Simulation summary

| compound | symmetry | case | functional | E<sub>surf</sub> [J m⁻²] |
|---|---|---|---|---|
| Ti<sub>5</sub>BSb<sub>3</sub> | P6<sub>3</sub>/mcm, hexagonal | (21-30) facet | DFT (r2SCAN) | 1.24 |
| Ho2RuZn3 | R-3m | (01-12) surface | DFT (r2SCAN) | 1.44 |
| Cs<sub>6</sub>Ni<sub>5</sub>F<sub>16</sub> | Cmce, orthorhombic | (111) facet | DFT (r2SCAN) | 0.32 |
| Nb<sub>3</sub>AlC<sub>2</sub> | P6<sub>3</sub>/mmc, hexagonal | (0001) facet | DFT (r2SCAN) | 2.45 |